DFT results

We ran DFT-r2SCAN on rhombohedral Cr2S3 in R-3 and found that its Cr c-axis RMS displacement at 298 K is 0.074 Å, its r.m.s. amplitude of thermal vibration of Cr transverse to the c-axis at T = 298 K is 0.072 Å, its S c-axis RMS displacement at 298 K is 0.080 Å and its r.m.s. amplitude of thermal vibration of S transverse to the c-axis at T = 298 K is 0.074 Å.
We ran DFT-r2SCAN on orthorhombic barium disilicate and found that its RMS atomic displacement (O, a axis, 298 K) is 0.126 Å, its b-axis RMS displacement of O at 298 K is 0.127 Å and its O c-axis RMS displacement at 298 K is 0.140 Å.
When Bi1 Fe1 O6 Pt1 in No. 163 is calculated with r2SCAN+U, the O c-axis RMS displacement at 298 K is 0.087 Å and the r.m.s. amplitude of thermal vibration of O transverse to the c-axis at T = 298 K is 0.076 Å.
When Fe4 La3 O12 Y1 in No. 6 is calculated with r2SCAN+U, the RMS atomic displacement (Fe, a axis, 298 K) is 0.063 Å, the b-axis RMS displacement of Fe at 298 K is 0.062 Å, the Fe c-axis RMS displacement at 298 K is 0.064 Å, the RMS atomic displacement (O, a axis, 298 K) is 0.079 Å, the b-axis RMS displacement of O at 298 K is 0.081 Å and the O c-axis RMS displacement at 298 K is 0.082 Å.
We ran DFT-r2SCAN on defect chalcopyrite HgAl₂Se₄ in No. 82 and found that its Hg c-axis RMS displacement at 298 K is 0.154 Å, its r.m.s. amplitude of thermal vibration of Hg transverse to the c-axis at T = 298 K is 0.138 Å, its Al c-axis RMS displacement at 298 K is 0.102 Å, its r.m.s. amplitude of thermal vibration of Al transverse to the c-axis at T = 298 K is 0.107 Å, its Se c-axis RMS displacement at 298 K is 0.109 Å and its r.m.s. amplitude of thermal vibration of Se transverse to the c-axis at T = 298 K is 0.108 Å.
When Fe1 Si1 Ta1 in No. 62 is calculated with DFT-r2SCAN, the RMS atomic displacement (Ta, a axis, 298 K) is 0.055 Å, the b-axis RMS displacement of Ta at 298 K is 0.058 Å, the Ta c-axis RMS displacement at 298 K is 0.057 Å, the RMS atomic displacement (Fe, a axis, 298 K) is 0.061 Å, the b-axis RMS displacement of Fe at 298 K is 0.075 Å and the Fe c-axis RMS displacement at 298 K is 0.058 Å.
When Ca1 O6 Pt1 Te1 in No. 149 is calculated with DFT-r2SCAN, the Ca c-axis RMS displacement at 298 K is 0.075 Å, the r.m.s. amplitude of thermal vibration of Ca transverse to the c-axis at T = 298 K is 0.082 Å, the Pt c-axis RMS displacement at 298 K is 0.070 Å, the r.m.s. amplitude of thermal vibration of Pt transverse to the c-axis at T = 298 K is 0.053 Å, the Te c-axis RMS displacement at 298 K is 0.072 Å and the r.m.s. amplitude of thermal vibration of Te transverse to the c-axis at T = 298 K is 0.054 Å.
We ran r2SCAN+U on Ca1 Cr1 F6 in No. 148 and found that its Ca c-axis RMS displacement at 298 K is 0.122 Å, its r.m.s. amplitude of thermal vibration of Ca transverse to the c-axis at T = 298 K is 0.141 Å, its Cr c-axis RMS displacement at 298 K is 0.105 Å, its r.m.s. amplitude of thermal vibration of Cr transverse to the c-axis at T = 298 K is 0.124 Å, its F c-axis RMS displacement at 298 K is 0.160 Å and its r.m.s. amplitude of thermal vibration of F transverse to the c-axis at T = 298 K is 0.166 Å.
When Ge(SeO3)2 in P21/c is calculated with DFT-r2SCAN, the RMS atomic displacement (O, a axis, 298 K) is 0.092 Å, the b-axis RMS displacement of O at 298 K is 0.100 Å and the O c-axis RMS displacement at 298 K is 0.099 Å.
We ran DFT-r2SCAN on suolunite (Ca₂Si₂O₅(OH)₂·H₂O) and found that its RMS atomic displacement (Ca, a axis, 298 K) is 0.084 Å, its b-axis RMS displacement of Ca at 298 K is 0.085 Å, its Ca c-axis RMS displacement at 298 K is 0.089 Å, its RMS atomic displacement (H, a axis, 298 K) is 0.160 Å, its b-axis RMS displacement of H at 298 K is 0.149 Å and its H c-axis RMS displacement at 298 K is 0.140 Å.
We ran DFT-r2SCAN on Al10 Ba3 Ge1 O20 in No. 12 and found that its RMS atomic displacement (Ge, a axis, 298 K) is 0.062 Å, its b-axis RMS displacement of Ge at 298 K is 0.056 Å, its Ge c-axis RMS displacement at 298 K is 0.050 Å, its RMS atomic displacement (O, a axis, 298 K) is 0.083 Å, its b-axis RMS displacement of O at 298 K is 0.078 Å and its O c-axis RMS displacement at 298 K is 0.080 Å.
When 6H-zinc selenide is calculated with DFT-r2SCAN, the Zn c-axis RMS displacement at 298 K is 0.112 Å, the r.m.s. amplitude of thermal vibration of Zn transverse to the c-axis at T = 298 K is 0.112 Å, the Se c-axis RMS displacement at 298 K is 0.096 Å and the r.m.s. amplitude of thermal vibration of Se transverse to the c-axis at T = 298 K is 0.096 Å.
When Ba3 P4 in No. 43 is calculated with r2SCAN+rVV10, the RMS atomic displacement (Ba, a axis, 298 K) is 0.106 Å, the b-axis RMS displacement of Ba at 298 K is 0.120 Å, the Ba c-axis RMS displacement at 298 K is 0.106 Å, the RMS atomic displacement (P, a axis, 298 K) is 0.104 Å, the b-axis RMS displacement of P at 298 K is 0.108 Å and the P c-axis RMS displacement at 298 K is 0.103 Å.
When SrSc4Si5O17 in P21/m is calculated with DFT-r2SCAN, the RMS atomic displacement (Si, a axis, 298 K) is 0.062 Å, the b-axis RMS displacement of Si at 298 K is 0.065 Å, the Si c-axis RMS displacement at 298 K is 0.062 Å, the RMS atomic displacement (O, a axis, 298 K) is 0.085 Å, the b-axis RMS displacement of O at 298 K is 0.087 Å and the O c-axis RMS displacement at 298 K is 0.087 Å.
We ran r2SCAN+U on Ba1 Cr2 O14 P4 in No. 2 and found that its RMS atomic displacement (P, a axis, 298 K) is 0.067 Å, its b-axis RMS displacement of P at 298 K is 0.065 Å, its P c-axis RMS displacement at 298 K is 0.065 Å, its RMS atomic displacement (O, a axis, 298 K) is 0.088 Å, its b-axis RMS displacement of O at 298 K is 0.086 Å and its O c-axis RMS displacement at 298 K is 0.086 Å.
We ran r2SCAN+U on iron cobaltite (Co₂FeO₄) in No. 74 and found that its RMS atomic displacement (Co, a axis, 298 K) is 0.060 Å, its b-axis RMS displacement of Co at 298 K is 0.063 Å, its Co c-axis RMS displacement at 298 K is 0.061 Å, its RMS atomic displacement (Fe, a axis, 298 K) is 0.070 Å, its b-axis RMS displacement of Fe at 298 K is 0.062 Å and its Fe c-axis RMS displacement at 298 K is 0.067 Å.
We ran DFT-r2SCAN on SrHfF6 in P21/c and found that its RMS atomic displacement (Sr, a axis, 298 K) is 0.117 Å, its b-axis RMS displacement of Sr at 298 K is 0.115 Å, its Sr c-axis RMS displacement at 298 K is 0.094 Å, its RMS atomic displacement (Hf, a axis, 298 K) is 0.099 Å, its b-axis RMS displacement of Hf at 298 K is 0.099 Å and its Hf c-axis RMS displacement at 298 K is 0.088 Å.
We ran r2SCAN+rVV10 on RbCdCl3 in Pnma and found that its RMS atomic displacement (Rb, a axis, 298 K) is 0.159 Å, its b-axis RMS displacement of Rb at 298 K is 0.141 Å, its Rb c-axis RMS displacement at 298 K is 0.148 Å, its RMS atomic displacement (Cd, a axis, 298 K) is 0.148 Å, its b-axis RMS displacement of Cd at 298 K is 0.121 Å and its Cd c-axis RMS displacement at 298 K is 0.137 Å.
We ran r2SCAN+rVV10 on Br4 O1 Rb6 in No. 167 and found that its Rb c-axis RMS displacement at 298 K is 0.157 Å, its r.m.s. amplitude of thermal vibration of Rb transverse to the c-axis at T = 298 K is 0.165 Å, its O c-axis RMS displacement at 298 K is 0.133 Å, its r.m.s. amplitude of thermal vibration of O transverse to the c-axis at T = 298 K is 0.145 Å, its Br c-axis RMS displacement at 298 K is 0.165 Å and its r.m.s. amplitude of thermal vibration of Br transverse to the c-axis at T = 298 K is 0.182 Å.
When K2Al(SO4)F3 in Pbcn is calculated with DFT-r2SCAN, the RMS atomic displacement (S, a axis, 298 K) is 0.114 Å, the b-axis RMS displacement of S at 298 K is 0.088 Å, the S c-axis RMS displacement at 298 K is 0.093 Å, the RMS atomic displacement (O, a axis, 298 K) is 0.141 Å, the b-axis RMS displacement of O at 298 K is 0.119 Å and the O c-axis RMS displacement at 298 K is 0.120 Å.
When Eu2 I1 P1 in No. 166 is calculated with r2SCAN+rVV10, the Eu c-axis RMS displacement at 298 K is 0.101 Å, the r.m.s. amplitude of thermal vibration of Eu transverse to the c-axis at T = 298 K is 0.101 Å, the P c-axis RMS displacement at 298 K is 0.109 Å, the r.m.s. amplitude of thermal vibration of P transverse to the c-axis at T = 298 K is 0.095 Å, the I c-axis RMS displacement at 298 K is 0.105 Å and the r.m.s. amplitude of thermal vibration of I transverse to the c-axis at T = 298 K is 0.116 Å.
When Ag1 Cl3 Rb2 in No. 62 is calculated with r2SCAN+rVV10, the RMS atomic displacement (Cl, a axis, 298 K) is 0.161 Å, the b-axis RMS displacement of Cl at 298 K is 0.157 Å and the Cl c-axis RMS displacement at 298 K is 0.162 Å.
We ran DFT-r2SCAN on double perovskite tricalcium tungstate and found that its RMS atomic displacement (Ca, a axis, 298 K) is 0.086 Å, its b-axis RMS displacement of Ca at 298 K is 0.079 Å, its Ca c-axis RMS displacement at 298 K is 0.093 Å, its RMS atomic displacement (W, a axis, 298 K) is 0.060 Å, its b-axis RMS displacement of W at 298 K is 0.058 Å and its W c-axis RMS displacement at 298 K is 0.061 Å.
We ran r2SCAN+rVV10 on Ag1 In3 P2 Te2 in No. 115 and found that its Te c-axis RMS displacement at 298 K is 0.117 Å and its r.m.s. amplitude of thermal vibration of Te transverse to the c-axis at T = 298 K is 0.148 Å.